DFT results

DFT-r2SCAN predicts that Rh2ScP2 in I4/mmm, tetragonal has a Bader volume averaged over Sc sites of 11.0 Å³, a Bader volume averaged over Rh sites of 15.9 Å³ and a Bader volume averaged over P sites of 15.1 Å³.